{"formula": "hexagonal PbCa₂N", "sg": "No. 194", "case": "(101̄0) surface", "xc": "r²SCAN", "specific surface energy [J/m2]": 0.62}